DFT results

formula & case & theory & remark & energy of adsorption before reaction (negative = favourable) [eV] & E(product) − E(separated reactants) [eV] \\
\hline
bare rutile SnO2(110) slab & etch step *SnF + HF(g) → *SnF-F + H (on 1 O) (HF splitting its H-F bond; once the site has reacted with 1 HF), 1.29 nm² cell & rev-vdW-DF2//r2SCAN+rVV10 & not checked against measurements; sensitive to the slab's thickness & -0.99 & -0.44 \\